First-principles data

NiGe (nickel monogermanide) in P2_13
functional: GGA-PBEsol
density of electronic states g(E) within roughly 0.4 eV on either side of the Fermi level: 0.476 states/eV per atom

Ta2Ru3Co3 in Pmm2
functional: HSE
density of electronic states g(E) within roughly 0.4 eV on either side of the Fermi level: 0.666 states/eV per atom

Sr2RhAgN in P4/mmm
functional: LDA
density of electronic states g(E) within roughly 0.4 eV on either side of the Fermi level: 0.372 states/eV per atom
Voigt–Reuss–Hill shear modulus: 42.72 GPa
Hill-averaged Young's modulus: 110.2 GPa
elastic stiffness constant C11: 143.3 GPa
elastic stiffness constant C12: 25.23 GPa
elastic stiffness constant C13: 45.04 GPa

CaPt2AlGe in P4/nmm, Pb-for-Al substitution, 25% Pb
functional: GGA-PBEsol
density of electronic states g(E) within roughly 0.4 eV on either side of the Fermi level: 0.528 states/eV per atom

MgLa3In12 in P4/mmm, Hf-for-La substitution (site 1 of 2), 1 in 6
functional: r²SCAN
density of electronic states g(E) within roughly 0.4 eV on either side of the Fermi level: 0.437 states/eV per atom

AlNbCN in P3m1, Mo substituting for Nb (next to 1 C and 4 N), 1 in 12
functional: optPBE-vdW
density of electronic states g(E) within roughly 0.4 eV on either side of the Fermi level: 0.174 states/eV per atom

TiS (titanium monosulphide) in P6_3/mmc, Ta-for-Ti substitution, 1 in 18
functional: r²SCAN+SOC
density of electronic states g(E) within roughly 0.4 eV on either side of the Fermi level: 0.591 states/eV per atom

MoB in C2/c, Co substituting for Mo, 1 in 14
functional: GGA-PBEsol
density of electronic states g(E) within roughly 0.4 eV on either side of the Fermi level: 0.462 states/eV per atom

CaAu4Al8Si in P4mm, Pt substituting for Au (site 4 of 4), 1 in 8
functional: GGA-PBEsol
density of electronic states g(E) within roughly 0.4 eV on either side of the Fermi level: 0.297 states/eV per atom

Ba6ScPbO2 in Fm-3m
functional: r²SCAN
remark: doubtful: the average over energy may be far from the value at the Fermi level itself, and can even change the other way
density of electronic states g(E) within roughly 0.4 eV on either side of the Fermi level: 1.069 states/eV per atom

Ti4Pd in I4/mmm, W-for-Ti substitution (next to 1 Pd and 13 Ti), 1 in 20
functional: mBEEF
density of electronic states g(E) within roughly 0.4 eV on either side of the Fermi level: 1.096 states/eV per atom

FeSn2 (iron distannide) in I4/mcm, Re-for-Fe substitution, 1 in 8
functional: HISS
remark: not the ground state
density of electronic states g(E) within roughly 0.4 eV on either side of the Fermi level: 0.295 states/eV per atom
spin polarization around the Fermi energy: 5.72 %
total spin moment per cell: 18.27 μ_B
largest atomic spin magnetic moment: 2.994 μ_B

Co2AlSi2 in P-3m1, Cr-for-Al substitution, 1 in 6
functional: GGA-PBEsol
density of electronic states g(E) within roughly 0.4 eV on either side of the Fermi level: 0.427 states/eV per atom
spin polarization around the Fermi energy: 23.31 %
total spin moment per cell: 1.232 μ_B
largest atomic spin magnetic moment: 1.348 μ_B

delta-Sb2Te, Ga-for-Sb substitution (site 2 of 3), 1 in 24
functional: rev-vdW-DF2
density of electronic states g(E) within roughly 0.4 eV on either side of the Fermi level: 0.256 states/eV per atom

CuIn2S2Se2 in C2, neutral Se-on-Cu antisite defect, 35-atom cell
functional: GGA-PBEsol
density of electronic states g(E) within roughly 0.4 eV on either side of the Fermi level: 0.451 states/eV per atom

W5Mo3 in Pmm2
functional: HSE
density of electronic states g(E) within roughly 0.4 eV on either side of the Fermi level: 0.371 states/eV per atom

Pd8Zn2Sb in C2/m
functional: r²SCAN+SOC
density of electronic states g(E) within roughly 0.4 eV on either side of the Fermi level: 0.424 states/eV per atom

La2Cu4P3 in I-4m2
functional: r²SCAN+SOC
density of electronic states g(E) within roughly 0.4 eV on either side of the Fermi level: 0.447 states/eV per atom

Ir2HgO6 in P-31m, neutral native Ir interstitial, 27-atom cell
functional: SCAN
density of electronic states g(E) within roughly 0.4 eV on either side of the Fermi level: 0.550 states/eV per atom
spin polarization around the Fermi energy: 2.18 %
total spin moment per cell: 1.891 μ_B
largest atomic spin magnetic moment: 0.199 μ_B

TmIr2 in Fd-3m
functional: GGA-PBEsol
density of electronic states g(E) within roughly 0.4 eV on either side of the Fermi level: 2.926 states/eV per atom
spin polarization around the Fermi energy: -74.41 %
largest atomic spin magnetic moment: 1.455 μ_B

MgScNb2N4 in P2/m
functional: r²SCAN+SOC
density of electronic states g(E) within roughly 0.4 eV on either side of the Fermi level: 0.342 states/eV per atom

ZrPtNi4 in F-43m
functional: r²SCAN
density of electronic states g(E) within roughly 0.4 eV on either side of the Fermi level: 1.010 states/eV per atom
Voigt–Reuss–Hill shear modulus: 105.1 GPa
Hill-averaged Young's modulus: 272.2 GPa
elastic stiffness constant C11: 352.2 GPa
elastic stiffness constant C12: 155.7 GPa
elastic stiffness constant C44: 109.9 GPa

Zr5Te4 in I4/m, Ru-for-Zr substitution (12-fold site), 1 in 15
functional: vdW-DF3-opt2
density of electronic states g(E) within roughly 0.4 eV on either side of the Fermi level: 0.673 states/eV per atom

Hf4Ti2Al3C3 in C2/c
functional: GGA-PBEsol
density of electronic states g(E) within roughly 0.4 eV on either side of the Fermi level: 0.375 states/eV per atom